Calculated properties

Q: What does RPBE+D3 give for trigonal elemental selenium (Se) (space group P3121, no. 152) (remark: doubtful: it relaxed to a cell whose proportions differ from the given one's by over 8%)?
A: The calculated lowest direct band-gap energy E_dir is 0.999 eV.
As measured, Se (β, P21/c) has a band gap of 1.74 eV.

Q: What does GGA-PBEsol give for tetragonal PbGeC2 (space group P-4m2, no. 115) ([110] axis strained uniaxially by +1%)?
A: The strain averaged over the two transverse directions is -0.292 %.

Task: estimate the r2SCAN+rVV10 result for tetragonal SnZrPb2O6 (space group P4/mmm, no. 123) (remark: doubtful: it includes the strain energy of another functional's geometry).
Answer: formation energy from the elements -2.3 eV/atom

Q: What does GGA-PBEsol give for rhombohedral Nb5CN4 (space group R-3m, no. 166)?
A: The formation energy from the elements is -1.3 eV/atom.

Q: What does rigid-ion Morse (force field) give for Ba2TiSnO6 (space group Fm-3m) (at 8 GPa)?
A: The lowest zone-center optical phonon frequency (negative if imaginary) is 133.7 cm^-1.

Task: estimate the GGA-PBE result for YBi2 (space group Cmce).
Answer: formation energy from the elements -0.6 eV/atom

Q: What does GGA-PBE give for tetragonal IrNa4O4 (space group I4/m, no. 87) (at 10 GPa)?
A: The average volume per atom is 12 Å^3/atom.

Q: What does GGA-PBE give for CoRu3Si4 (space group Pm) (at 8 GPa)?
A: The magnetization M is 0.1 μ_B/atom.

Task: estimate the GGA-PBE result for monoclinic Ni2CoFe3 (space group C2/m, no. 12) ([001] axis strained uniaxially by -1%).
Answer: cell parameter a 7.831 angstrom, cell length b 3.638 angstrom, c 4.954 angstrom, ρ 8.447 g cm⁻³, average nearest-neighbor distance ⟨dNN⟩ 2.471 angstrom and smallest first-neighbour distance of nickel 2.468 angstrom

Task: estimate the DFT-LDA result for tetragonal NbZrHfN3 (space group I4mm, no. 107) ((110) biaxial strain, ε = -2%) (remark: doubtful: the average over energy may be far from the value at the Fermi level itself, and can even change the other way).
Answer: mean density of states in a window of roughly ±0.2 eV centred on EF 0.330 states/eV per atom

Q: What does PBE+rVV10L give for Mn2PCl (space group P-6m2)?
A: The calculated E_gap is 0.4 eV.

Q: What does GGA-PBEsol give for orthorhombic calcium gallium sulfide (CaGa2S4) (space group Cccm, no. 66) ([100] axis strained uniaxially by +1.5%)?
A: The cell parameter a is 6.059 angstrom, the cell length b is 9.945 angstrom, the c is 10.00 angstrom, the ρ is 3.392 g cm⁻³, the average nearest-neighbor distance ⟨dNN⟩ is 2.375 angstrom and the smallest first-neighbour distance of calcium is 2.952 angstrom.

Task: estimate the PET-OMAD-S (machine-learned potential) result for a 2D sheet of plumbous oxide (PbO) (+2.4% in-plane uniaxial strain perpendicular to the shortest lattice vector, other dimensions fixed).
Answer: ΔE vs. the undeformed cell 1.098 meV atom⁻¹ and 2D uniaxial stress σ (positive in tension) 0.434 N/m

Task: estimate the GGA-PBEsol result for trigonal NbTiCa2Se6 (space group P-3m1, no. 164).
Answer: DOS at the Fermi level 0.188 states/eV per atom

Q: What does GGA-PBE give for tetragonal lithium nitride hydride (Li4NH) (space group I41/a, no. 88) ((100) biaxial strain, ε = -2%)?
A: The calculated lowest direct band-gap energy E_dir is 2.342 eV.

Q: What does r²SCAN give for monoclinic VTiGe2Si2 (space group C2, no. 5) ([010]–[100] shear strain: +1.2%)?
A: The average nearest-neighbor distance ⟨dNN⟩ is 2.533 angstrom, the smallest first-neighbour distance of silicon is 2.506 angstrom and the maximum first-shell bond length around silicon is 3.266 angstrom.